Formula & Symmetry & Method & Remark & Maximum zone-center phonon frequency (no LO-TO splitting) [1/cm] \\
\hline
SrHgSn & P6$_{3}$mc & HSE06 & without LO-TO splitting & 139 \\